Computed values

When RbKNaReO4 (I-4, #82) is calculated with revPBE0 (remark: doubtful: the cell and its end members may not have kept one structure), the ΔE_mix vs. I-4 RbK2ReO4 and I-4 RbNa2ReO4 is -15.12 meV per atom.